First-principles data

CaCu2P (I-4m2) was studied in DFT (PBEsol) (remark: without LO-TO splitting), where its highest zone-center phonon frequency equals 370 cm-1.